formula & case & theory & remark & log10 of the reaction rate per bond in 1/s from the Eyring equation for pure water at 80 °C & log10 of the reaction rate per bond in 1/s from the Eyring equation for pure water at 160 °C \\
\hline
the aqueous cleavage of the Si-F bond of Si(OSiH3)3-F (a cluster model of fluorinated SiO2) by water & 3 further explicit waters, in pure water, associative path & ωB97M-V/C-PCM//B3LYP-D4 & this method missed its lab check; the change with temperature is unreliable & -1.4 & -0.6 \\